Within DFT-r2SCAN, Gd3TcO7 (Amm2) is found to have a calculated minimum direct band gap of 0.55 eV.